DFT results

crystal	symmetry	case	theory	density of states within about 0.2 eV of the Fermi energy [states/eV per atom]
rhombohedral ScZr2Rh4Zn(11-20) slab	R-3m, #166	6.7 Å film	HSE	0.525
Ni4ZnAl	C2/m	-	DFT-LDA	0.759